{"formula": "one Ti atom on free-standing monolayer h-BN with a six-atom hole (one ring) whose 6 rim atoms each carry one H", "xc": "r2SCAN+rVV10", "remark": "this method missed its lab check", "E_ads at the most favorable site, referenced to the isolated atom, positive for binding [eV]": 0.90, "energy relative to bulk Ti at its deepest site [eV]": 3.98, "ΔE at the most stable site, relative to an adatom on the defect-free sheet [eV]": -0.06}
{"formula": "single Ga atom on free-standing graphene with a six-atom vacancy (one ring removed) whose 6 edge atoms are each terminated by one H", "xc": "rev-vdW-DF2 on r2SCAN+rVV10 geometries", "remark": "the same calculation in r2SCAN+rVV10 missed its lab check", "E_ads at the most favorable site, referenced to the isolated atom, positive for binding [eV]": 1.16, "saddle-point energy for permeation relative to the free atom [eV]": 0.64, "ΔE at the most stable site, relative to an adatom on the defect-free sheet [eV]": -0.14, "transition-state energy for passing through the sheet, relative to an adatom on the pristine sheet [eV]": 1.66}
{"formula": "single V atom on unsupported monolayer hexagonal BN with a six-atom ring hole passivated by 6 H, one per rim atom", "xc": "HSE06+rVV10 on r2SCAN+rVV10 geometries", "remark": "the same calculation in r2SCAN+rVV10 missed its lab check", "E_ads at the most favorable site, referenced to the isolated atom, positive for binding [eV]": 0.52, "saddle-point energy for permeation relative to the free atom [eV]": 0.08, "ΔE at the most stable site, relative to an adatom on the defect-free sheet [eV]": 0.03, "transition-state energy for passing through the sheet, relative to an adatom on the pristine sheet [eV]": 0.63}
{"formula": "single Bi adatom on a free-standing pristine 1T-ZrS2 monolayer", "xc": "r2SCAN+rVV10", "remark": "this method missed its lab check; may not be converged", "E_ads at the most favorable site, referenced to the isolated atom, positive for binding [eV]": 0.45, "saddle-point energy for permeation relative to the free atom [eV]": 3.11, "energy relative to bulk Bi at its deepest site [eV]": 2.10, "energy at the through-sheet saddle point with respect to bulk bismuth [eV]": 5.65}
{"formula": "single K atom on Se-deficient freestanding monolayer 1T-PtSe2, one Se atom removed from the top surface", "xc": "HSE06+rVV10 on r2SCAN+rVV10 geometries", "remark": "the same calculation in r2SCAN+rVV10 missed its lab check", "E_ads at the most favorable site, referenced to the isolated atom, positive for binding [eV]": 2.99, "ΔE at the most stable site, relative to an adatom on the defect-free sheet [eV]": -1.06}
{"formula": "one Mo atom on free-standing pristine monolayer 1T-ZrS2", "xc": "RPBE on r2SCAN+rVV10 geometries", "remark": "the same calculation in r2SCAN+rVV10 missed its lab check; may not be converged", "E_ads at the most favorable site, referenced to the isolated atom, positive for binding [eV]": 3.62, "saddle-point energy for permeation relative to the free atom [eV]": -1.26}
{"formula": "one Sn atom on free-standing monolayer 1T-PtSe2 with one Se vacancy in the upper face", "xc": "HSE06+rVV10 on r2SCAN+rVV10 geometries", "remark": "the same calculation in r2SCAN+rVV10 missed its lab check; may not be converged", "E_ads at the most favorable site, referenced to the isolated atom, positive for binding [eV]": 4.21, "saddle-point energy for permeation relative to the free atom [eV]": -2.37, "ΔE at the most stable site, relative to an adatom on the defect-free sheet [eV]": -2.61, "transition-state energy for passing through the sheet, relative to an adatom on the pristine sheet [eV]": -0.77}
{"formula": "Rh", "sg": "Fm-3m", "case": "interstitial C paired with Al substituting for Rh, separated by 2.17 Å, 4 host atoms adjacent to both, 5 Rh around C, 108-site supercell", "xc": "PBEsol on rescaled r2SCAN geometries", "remark": "not checked against measurements", "E_bind (> 0 attractive, < 0 repulsive) [eV]": -0.327}
{"formula": "one Li atom on a free-standing trigonal-prismatic (1H) WS2 monolayer missing two adjacent S atoms from its upper face", "xc": "HSE06+rVV10 on r2SCAN+rVV10 geometries", "remark": "the same calculation in r2SCAN+rVV10 missed its lab check", "E_ads at the most favorable site, referenced to the isolated atom, positive for binding [eV]": 2.55, "saddle-point energy for permeation relative to the free atom [eV]": 2.85, "ΔE at the most stable site, relative to an adatom on the defect-free sheet [eV]": -1.13, "transition-state energy for passing through the sheet, relative to an adatom on the pristine sheet [eV]": 4.28}
{"formula": "single Cr atom on freestanding pristine monolayer 1H-MoS2", "xc": "RPBE on r2SCAN+rVV10 geometries", "remark": "the same calculation in r2SCAN+rVV10 missed its lab check", "E_ads at the most favorable site, referenced to the isolated atom, positive for binding [eV]": 0.83, "saddle-point energy for permeation relative to the free atom [eV]": 1.80}
{"formula": "Mo", "sg": "Im-3m", "case": "interstitial O paired with Al substituting for Mo, separated by 3.34 Å, 2 host atoms adjacent to both, 4 Mo around O, 108-site supercell", "xc": "RPBE on rescaled r2SCAN geometries", "remark": "not checked against measurements; the interaction reaches far, so further shells and periodic images may matter", "E_bind (> 0 attractive, < 0 repulsive) [eV]": 0.140}
{"formula": "one Au atom on free-standing monolayer h-BN with a four-atom hole (one N and its three neighbours)", "xc": "RPBE on r2SCAN+rVV10 geometries", "remark": "the same calculation in r2SCAN+rVV10 missed its lab check", "E_ads at the most favorable site, referenced to the isolated atom, positive for binding [eV]": 2.75, "ΔE at the most stable site, relative to an adatom on the defect-free sheet [eV]": -2.94}